{"formula": "Heusler NbNi2Ga", "sg": "Fm-3m", "case": "(110) surface plane, 8.4 Å slab", "xc": "LDA", "electron work function [eV]": 4.58}
{"formula": "NiAl2", "case": "(100) film, thickness ≈ 8 Å, indexed as {100} in the underlying tetragonal cell", "xc": "r2SCAN+rVV10", "electron work function [eV]": 4.70}
{"formula": "TiPd2In", "sg": "P63/mmc", "case": "(10-10) surface, 7.6 Å film", "xc": "optPBE-vdW", "electron work function [eV]": 4.65}
{"formula": "Fe2GeO5", "sg": "Cmcm", "case": "(010) surface, 9.8 Å film", "xc": "GGA-PBEsol", "electron work function [eV]": 5.93}